monoclinic AgY2NaSe4 [P2/m], neutral Ag_Y (site 1 of 2), 32-atom cell, from the pure elements by PBEsol => E_form 5.39 eV
Y2AgGa9 [P4/mmm], neutral Y vacancy, 24-atom cell, from the pure elements by r2SCAN+rVV10+SOC (remark: doubtful: it includes the strain energy of another functional's geometry) => E_form 3.02 eV
tetragonal Al4Cu3Ru [P4/mmm], neutral v_Cu (site 2 of 3), 32-atom cell, from the pure elements by PET-OMAD-S (machine-learned potential) => E_form 0.30 eV
tetragonal Pt3LaSb [I4mm], neutral v_Pt (9-fold site), 25-atom cell, from the pure elements by r2SCAN+SOC (remark: doubtful: it includes the strain energy of another functional's geometry) => E_form 1.72 eV
CsLaCdTe3 [Cmcm], neutral La-on-Cd antisite, 36-atom cell, from the pure elements by HSE06 => E_form -0.62 eV
monoclinic GaLaSe2 [C2], neutral v_Ga, 32-atom cell, from the pure elements by optPBE-vdW (remark: doubtful: it includes the strain energy of another functional's geometry) => E_form 0.70 eV
tetragonal Bi2Pd4Sr [I4/mcm], neutral H_i, 28-atom cell, from the pure elements by PBEsol => E_form 0.32 eV
monoclinic Ag2K3RbSb2 [Pm], neutral v_K (site 3 of 3), 32-atom cell, from the pure elements by r2SCAN+D3(BJ) => E_form 2.02 eV
monoclinic GaIr4Y4 [C2/m], neutral v_Y (6-fold site), 27-atom cell, from the pure elements by r²SCAN => E_form 4.00 eV
monoclinic Ni3Pt4Mo [C2/m], neutral Pt_Ni (next to 4 Ni and 8 Pt), 32-atom cell, from the pure elements by vdW-DF-cx (remark: doubtful: it includes the strain energy of another functional's geometry) => E_form 0.12 eV
trigonal Ga5In3Se6S2 [P3m1], neutral S_In (site 1 of 3), 48-atom cell, from the pure elements by r2SCAN+rVV10 (remark: doubtful: it includes the strain energy of another functional's geometry) => E_form 2.52 eV
monoclinic La6SiP2Se3 [C2/m], neutral H_i, 36-atom cell, from the pure elements by PET-OMat-S (machine-learned potential) => E_form -0.14 eV
NaGeP [R3m], neutral Na interstitial, 48-atom cell, from the pure elements by PBEsol (remark: doubtful) => E_form 1.17 eV
ZrCo4Pd [F-43m], neutral Pd vacancy, 24-atom cell, from the pure elements by HSE06 (remark: doubtful: it includes the strain energy of another functional's geometry) => E_form 2.28 eV
monoclinic CdAuCsSe2 [C2/m], neutral Au_Cd, 30-atom cell, from the pure elements by HSE06 (remark: doubtful: it includes the strain energy of another functional's geometry) => E_form 2.42 eV
tetragonal Al5N4P [I-4m2], neutral v_Al (site 3 of 3), 50-atom cell, from the pure elements by rMS-RPBEl (remark: doubtful: it includes the strain energy of another functional's geometry) => E_form 5.51 eV